DFT results

LC-ωPBE-D3(BJ)/SMD//B3LYP-D4 predicts that the aqueous cleavage of the Si-O bond of Si(OH)2F-OSiH3 (a cluster model of SiO2) by water (helped by F⁻) (3 further explicit waters, etchant at 1 mol/L, associative path) (remark: this method missed its lab check) has a ΔG‡ at 25 °C (maximum rise in G from the reactants or any prior minimum) of 41.7 kJ/mol and a common logarithm of the transition-state theory (TST) rate per bond per second in 1 molar etchant at 25 °C of 5.5. TASK gives a Si dangling bond (backed by three O) near the interface of SiO2 on Si(111) (model 2) (1.2 Å into the amorphous SiO2 from interface 1) (remark: one site in one model; a nearby site is lower; a lower state of another sort isn't counted; the same calculation in HSE06 missed its lab check) a disproportionation energy U_eff for 2 D^q → D^(q+1) + D^(q−1), q = 0 of 1.94 eV. r²SCAN+SOC predicts that Heusler Cu2HfAl (remark: not checked against measurements) has a Fermi surface area (both spin channels included) of 25.9 Å⁻², an average Fermi velocity of 8.16 ×10⁵ m/s and a g(EF), electronic density of states per atom at the Fermi level of 0.287 states/(eV atom). HSE06 on r²SCAN geometries gives an O atom (bonded to 2 In and 1 Zn; to 3 In and 1 Zn without the defect; 1.85 Å from the defect) at interstitial H (charge -1; as a hydroxyl; nearest metals In at 2.6 Å, Zn at 2.6 Å, In at 2.7 Å, In at 2.8 Å and Zn at 2.9 Å) in In-Ga-Zn oxide (amorphous, 10:1:1 metal atomic ratio) (remark: such values missed their lab check; a learned potential made the glass; it may ionize in a larger cell; metals trap two of the electrons, and in HSE06 such forms are almost never as stable as charge +1) a ¹⁷O quadrupole coupling constant (C_Q) of 4.09 MHz. one-shot HSE06 on r²SCAN+rVV10 orbitals and geometries predicts that a vacuum-separated Hf0.5Zr0.5O2 (101) slab containing 6 cation planes and constructed from the tetragonal structure (space group P42/nmc) (indexed on a 3.6 × 3.6 × 5.2 Å cell, Hf and Zr in alternate planes, bare, doped with 2 N for O and 1 O vacancy per 45 Å² cell, dopants in the outermost cation layer) (remark: the same calculation in r2SCAN+rVV10 missed its lab check; the doped film is only metastable; the doped film is only metastable with the dopants in the middle) has a ΔE_seg referenced to the centre of the slab (negative favours segregation) of -0.317 eV per N. r²SCAN+rVV10 predicts that bis(cyclopentadienyl)dimethylhafnium adsorbed on a full inhibitor layer of trimethoxy(propyl)silane (bound by Si(nPr)(OMe)3 + H* → SiC5H13O2* + CH4O; 2.8 per nm²), less one molecule per cell, on amorphous SiO2 with 4.1 OH per 100 Å² of surface (lateral cell area: 1.45 nm²) (remark: not checked against measurements; one patch of a glass that a learned potential made; the slab has a lower form) has a molecular ΔE_ads (negative for binding) of -0.77 eV. B2GP-PLYP-D3(BJ)//ωB97X-D3(BJ) gives gaseous BH (name: boron monohydride) (remark: not checked against measurements) a vertical electron affinity EA_v of 0.13 eV. r²SCAN+rVV10 predicts that the 180° domain wall on (10-10) in wurtzite BeO (the zigzag inversion boundary IDB*, at -4% biaxial strain across the polar axis) (remark: not checked against measurements; small changes of the gap are unreliable) has a computed band gap (of a single domain, on the supercell's k-mesh) of 9.02 eV, a computed band gap (with the walls, on the supercell's k-mesh) of 9.05 eV, a VBM shift relative to a single domain of -0.03 eV and a CBM shift with respect to the single domain of 0.00 eV. HSE06 predicts that a Ti–vacancy defect pair (Ti_Si–Va_Si) in 4H-SiC (4H polytype, q = -2, S = 1, h and k sites of the Si sublattice, near-Cs symmetry) has a net unpaired spin on all carbon atoms combined of 1.93 electrons, a net unpaired spin on all silicon atoms combined of 0.08 electrons and a net unpaired spin on all titanium atoms combined of -0.01 electrons. ωB97M-V/SMD//B3LYP-D4 gives the aqueous Si(NH2)3-N(CH3)SiH3 + HF2⁻ reaction (Si–N cleavage, SiCN cluster model) (with 3 extra explicit water molecules and 1 M etchant, via an associative route) (remark: this method missed its lab check) a free energy of the pre-reaction complex with respect to the isolated reactants at 25 °C of 20.8 kJ/mol, a relative Gibbs energy of TS1 (Si-F formation, 25 °C, separated reactants taken as zero) of 37.7 kJ/mol, a Gibbs free energy of the first intermediate (adduct) relative to the separated reactants at 25 °C of -19.2 kJ/mol, a ΔG of the second intermediate vs. separated reactants (adduct, 25 °C) of 43.3 kJ/mol, a Gibbs energy of the third reaction intermediate (adduct) minus the summed Gibbs energies of the individual reactants at 25 °C of -3.4 kJ/mol and a ΔG(isolated reactants → Si–N cleavage TS4) at 25 °C of 13.9 kJ/mol. r²SCAN with semicore states gives a Zn atom (bonded to 4 O at 1.94 to 2.07 Å) in low-density a-InGaZnO4 (ρ = 5.24 g/cm³) (sample 4, generated by quenching, no defect introduced) (remark: such values missed their lab check; a learned potential made the glass) a ⁶⁷Zn C_Q of 20.5 MHz. HSE06 predicts that Sc3RhC4 (space group Immm) (r2SCAN structure, axes a < b < c) (remark: the lattice has imaginary phonons at 295 K in one or more functionals) has a (ρ₀λ)_a, constant mean free path of 12.9 ×10⁻¹⁶ Ω m², a ρ₀λ product along b (constant mean free path approximation) of 13.3 ×10⁻¹⁶ Ω m², a c-axis ρ₀λ figure of merit in the constant-mean-free-path approximation of 116 ×10⁻¹⁶ Ω m² and a ρλ (constant λ, from direction-averaged σ) of 18.6 ×10⁻¹⁶ Ω m². CCSD(T)//ωB97X-D3(BJ) predicts that the gas-phase dissociation HfCpCl → HfCp + Cl (remark: not checked against measurements; a ground state's spin is unsure; spin-contaminated) has a dissociation energy at 0 K of 5.32 eV. r²SCAN+rVV10 predicts that one He atom in amorphous carbon-doped silicon oxide (SiCOH) with a methyl/Si molar ratio of two thirds (represented by Si27C18O45H54) (most stable site in a single supercell, center 3 Å from the nearest unperturbed host atom, shortest guest–host distance d(He–H) = 3.01 Å, static) (remark: the glass is a bond-switching model) has a highest harmonic vibrational wavenumber of the guest in the rigid glass of 70 cm⁻¹. r²SCAN predicts that Cu interstitial in a-CaMgSi2O6 (q = -1, average of the lowest-energy sites of the cells) (remark: this method missed its lab check; a learned potential made the glass) has a first-neighbour distance of the Cu atom of 1.91 Å. optB86b-vdW gives an antiparallel HfSe2 bilayer at the midpoint of the sliding path from AbC AcB to AbC BaC (atomic planes listed from the bottom, A/B/C for anions and a/b/c for cations) (remark: not checked against measurements; sensitive to the choice of valence shells) an energy difference relative to the AbC AcB stacking configuration of 12.99 meV per unit cell and a distance from the top atomic plane of the lower layer to the bottom atomic plane of the upper layer of 3.206 Å.